DFT results

We ran optB88-vdW//rev-vdW-DF2 on the reaction CH3C(O)CHC(CH2)O* → CH2C(O)CHC(CH2)O* + H* on Ru(0001) (remark: not checked against measurements) and found that its reaction energy relative to isolated adsorbed species, without coadsorbate interactions is -0.53 eV.
We ran optB88-vdW//rev-vdW-DF2 on the reaction Mo(CH2CHCH2)Cp(CO)2* + O* → Mo(cyclo[CCHCHCHCH])(CH2CHCH2)(CO)2* + OH* on Mo(111) (remark: this method puts whole depositions too far uphill) and found that its reaction energy relative to isolated adsorbed species, without coadsorbate interactions is -0.50 eV.
We ran optB88-vdW//rev-vdW-DF2 on the surface reaction RuO(OH)_ads + H_ads → RuO_ads + H2O_ads on Al-terminated RuAl(100) (remark: this method puts whole depositions too far uphill) and found that its reaction energy relative to isolated adsorbed species, without coadsorbate interactions is 1.13 eV.
When the reaction SiH3N(C(CH3)(NCH3))(CH3)* → Me-amd* + SiH3* on Si-terminated MnP-type RhSi(011) (axes b < a < c) (Me-amd: N,N'-dimethylacetamidinate) is calculated with r²SCAN+rVV10//rev-vdW-DF2 (remark: not checked against measurements), the reaction energy relative to isolated adsorbed species, without coadsorbate interactions is -1.23 eV.
We ran r²SCAN+rVV10//rev-vdW-DF2 on the formation of surface-bound Al(CH3CH(CH2)CH3) and CH3CH(CH2)CH3 fragments from adsorbed Al(CH3CH(CH2)CH3)2 on the (110) face of IrAl terminated by aluminum and iridium (remark: this method puts whole depositions too far uphill) and found that its reaction energy relative to isolated adsorbed species, without coadsorbate interactions is -0.32 eV.
We ran ωB97M-V//r²SCAN+rVV10 on the reaction O-H* + Hf(OtBu)4 → O-Hf(OtBu)3* + tBuOH (Hf(OtBu)4 = tetrakis(tert-butoxo)hafnium) at a full inhibitor layer of aniline (bound by aniline + OH* → C6H6N* + H2O; 4.2 per nm²) on amorphous HfO2 surface bearing 6.7 OH groups per nm² (1.19 nm² cell) (remark: not checked against measurements; a surface atom is drawn up, over an unknown barrier; one patch of a glass that a learned potential made; the separated products may be too high) and found that its ΔE_rxn (separated reactants → separated products) is 0.83 eV.
When the reaction B2H6 → B2H5* + H* (opening one of the surface's Si-Si bonds) on H–Si(110) (every top-layer Si singly H-terminated) (1.25 nm² cell) is calculated with optB88-vdW//r²SCAN+rVV10 (remark: not checked against measurements), the reaction energy with the products still adsorbed, referenced to the separated reactants is 0.44 eV.
We ran r²SCAN+rVV10//rev-vdW-DF2 on SiCl(CH3)2* → Si(CH3)2* + Cl* on Co(0001) (remark: not checked against measurements) and found that its reaction energy relative to isolated adsorbed species, without coadsorbate interactions is -0.52 eV.
When the reaction CCCHCO* → CCHCC* + O* on Cu(111) is calculated with RPBE//rev-vdW-DF2 (remark: not checked against measurements), the reaction energy relative to isolated adsorbed species, without coadsorbate interactions is 1.21 eV.
When the reaction AlH(iPr-amd)* → Al(iPr-amd)* + H* on Al-terminated θ-CuAl2(001) (iPr-amd: N,N'-diisopropylacetamidinate) is calculated with rev-vdW-DF2 (remark: this method puts whole depositions too far uphill), the reaction energy relative to isolated adsorbed species, without coadsorbate interactions is 0.35 eV.
When the reaction Ti-O + NH3 → Ti-NH2 + H-O of one molecule with one Ti-O bond in TiO2 (amorphous) (lowest found in a search over such bonds) is calculated with r²SCAN+rVV10 (remark: this method missed its lab check on reaction energies; a learned potential made the glass; the search is unsure in glasses with a metal; the attacked bond doesn't fully break), the ΔrE relative to the infinitely separated molecule and glass, negative if exoergic is -0.34 eV.
We ran RPBE//rev-vdW-DF2 on the dissociation of SiH2OCH(CH2N(CH3)2)(CH3)* into dmap* and SiH2* on the Ni(111) surface (dmap: 1-dimethylamino-2-propoxide) (remark: not checked against measurements) and found that its reaction energy relative to isolated adsorbed species, without coadsorbate interactions is 0.40 eV.
When the reaction Hf-N + H2O → Hf-OH + H-N of one molecule with one Hf-N bond in Hf2Si2O5N2 (amorphous) (lowest found in a search over such bonds) is calculated with r²SCAN+rVV10 (remark: this method missed its lab check on reaction energies; a learned potential made the glass; the search is unsure in glasses with a metal; the attacked bond doesn't fully break), the ΔrE relative to the infinitely separated molecule and glass, negative if exoergic is -1.78 eV.
We ran rev-vdW-DF2//r²SCAN+rVV10 on the reaction [C2H3O2]* + MoCp2H2 → H* + [C2H3O2]MoH(C5H5)2* (MoCp2H2 = bis(cyclopentadienyl)dihydridomolybdenum) at a full inhibitor layer of acetic acid (bound by AcOH → C2H3O2* + ½ H2; 5.6 per nm²), less one molecule per cell, on clean TiN(100) (1.78 nm² cell) (remark: not checked against measurements; a spectator ligand has slipped on or left its metal) and found that its reaction energy with the products still adsorbed, referenced to the separated reactants is 1.69 eV.
When the reaction [C4H12NSi]* + Ru(tmm)(CO)3 → [C4H12NSi]Ru(tmm)(CO)2* + CO (Ru(tmm)(CO)3 = tricarbonyl(trimethylenemethane)ruthenium) at a full inhibitor layer of bis(dimethylamino)dimethylsilane (bound by SiMe2(NMe2)2 + H* → SiC4H12N* + C2H7N; 0.7 per nm²) on methylated amorphous SiO2 (a model of SiOCH), with 2.8 Si-CH3 and 1.4 OH per nm² (1.45 nm² cell) is calculated with optB88-vdW//r²SCAN+rVV10 (remark: not checked against measurements; one patch of a glass that a learned potential made; the slab may have a lower form), the reaction energy with the products still adsorbed, referenced to the separated reactants is 0.41 eV and the ΔE_rxn (separated reactants → separated products) is 0.66 eV.
We ran rev-vdW-DF2//r²SCAN+rVV10 on the reaction O-H* + Mo(MeCp)(CO)2(NO) → O-Mo(CO)2(NO)* + MeCpH (Mo(MeCp)(CO)2(NO) = dicarbonyl(methylcyclopentadienyl)(nitrosyl)molybdenum) at a full inhibitor layer of (dimethylamino)trimethylsilane (bound by SiMe3(NMe2) + H* → SiC3H9* + C2H7N; 2.7 per nm²) on amorphous Al2O3 with 7.2 OH per nm² (1.11 nm² cell) (remark: not checked against measurements; one patch of a glass that a learned potential made; the slab has a lower form) and found that its reaction energy with the products still adsorbed, referenced to the separated reactants is 1.95 eV and its ΔE_rxn (separated reactants → separated products) is 1.27 eV.
We ran r²SCAN+rVV10//rev-vdW-DF2 on the reaction Ta((CH3)3CN)(N(CH3)2)3* → Ta((CH3)3CN)(N(CH3)2)2* + N(CH3)2* on Al-terminated Al3Ta(110) (remark: this method puts whole depositions too far uphill) and found that its reaction energy relative to isolated adsorbed species, without coadsorbate interactions is -0.63 eV.
We ran RPBE//rev-vdW-DF2 on the reaction Hf(N(CH3)2)* + H* → Hf* + HN(CH3)2* on Si-terminated HfSi(210) (axes b < c < a) (remark: this method puts whole depositions too far uphill) and found that its reaction energy relative to isolated adsorbed species, without coadsorbate interactions is 0.41 eV.
We ran rev-vdW-DF2 on the surface reaction H2(ads) + Cl(ads) → HCl(ads) + H(ads) on Rh(111) bearing 7.0 preadsorbed Cl per nm² (1.01 nm² cell) (remark: not checked against measurements) and found that its reaction energy relative to isolated adsorbed species, without coadsorbate interactions is -0.15 eV.
We ran r²SCAN+rVV10//rev-vdW-DF2 on the reaction Ni(cyclo[C(CHCH3)CHCHCHCH])* → Ni* + cyclo[C(CHCH3)CHCHCHCH]* on Al/Ni-terminated NiAl(110) precovered with 2.1 I per nm² (0.94 nm² cell) (remark: this method puts whole depositions too far uphill) and found that its reaction energy relative to isolated adsorbed species, without coadsorbate interactions is 0.69 eV.
We ran RPBE//rev-vdW-DF2 on the reaction SiCl* + H* → HCl* + Si* on Si-terminated ZrSi2(021) (axes c < a < b) (remark: not checked against measurements) and found that its reaction energy relative to isolated adsorbed species, without coadsorbate interactions is 1.69 eV.
When Ir(C2H4)* dissociation into Ir* and C2H4* on Zn-precovered Ir(111) (9.7 Zn/nm²) (1.03 nm² cell) is calculated with rev-vdW-DF2 (remark: this method puts whole depositions too far uphill), the reaction energy relative to isolated adsorbed species, without coadsorbate interactions is 0.96 eV.
We ran optB88-vdW//rev-vdW-DF2 on the reaction SiN(C(CH3)(NCH(CH3)2))(CH(CH3)2)* → iPr-amd* + Si* on Si-terminated CoSi2(111) (iPr-amd: N,N'-diisopropylacetamidinate) (remark: not checked against measurements) and found that its reaction energy relative to isolated adsorbed species, without coadsorbate interactions is 0.55 eV.
We ran rev-vdW-DF2//r²SCAN+rVV10 on the ligand transfer F* + SOCl2 → Cl* + SOFCl, which hands Cl to a top Zn atom (originally bonded to 4 F and 1 O) on fluorinated wurtzite ZnO(10-10), with 11.9 F per nm² (1.34 nm² cell) (remark: not checked against measurements; the product has a lower form; the surface is metastable, as it has a lower form) and found that its ΔE_rxn (separated reactants → separated products) is 0.49 eV and its E_des of the gaseous product is 0.49 eV.